Simulation summary

Within DFT (r2SCAN), an In atom (with a share of the trapped electrons; neighbours O at 2.08, 2.09 and 2.18 Å; nearest metal Ga at 2.60 Å; 2.91 Å from the defect) at interstitial H (charge -1; as a hydroxyl; nearest metals Zn at 2.3 Å, In at 2.6 Å, Zn at 2.9 Å, In at 2.9 Å and Ga at 2.9 Å) in low-density a-InGaZnO4 (ρ = 5.53 g/cm³) (remark: not checked against measurements; a learned potential made the glass; metals trap two of the electrons, and in HSE06 such forms are almost never as stable as charge +1; without the cell's charged background, about 0.2 eV higher per unit of positive charge; with the core hole its sign may differ) is found to have an In 1s binding energy shift in the initial-state approximation, relative to the In mean in the pristine film of 0.14 eV and an initial-state In 1s core-level binding energy shift relative to the same atom in the defect-free structure of 0.01 eV.